Simulation summary

At the DFT (r2SCAN) level, Al3BN4 in Cm, monoclinic shows a highest frozen-ion linear electro-optic coefficient of 0.48 pm/V.